With r2SCAN meta-GGA, we obtain for Zr2VNi4As4 (Pm) a plasma frequency of 1.46 eV, a rms Fermi velocity of 1.89 ×10⁵ m/s, a resistivity times mean free path of 45.9 ×10⁻¹⁶ Ω m², a lowest plasma frequency of 1.11 eV, a highest plasma frequency of 1.73 eV and a resistivity times mean free path along best axis of 35.6 ×10⁻¹⁶ Ω m².
With r2SCAN meta-GGA, we obtain for ThFe2Al10 (Cmcm) a plasma frequency of 2.04 eV, a rms Fermi velocity of 3.47 ×10⁵ m/s, a resistivity times mean free path of 44.3 ×10⁻¹⁶ Ω m², a lowest plasma frequency of 1.77 eV, a highest plasma frequency of 2.20 eV and a resistivity times mean free path along best axis of 36.9 ×10⁻¹⁶ Ω m².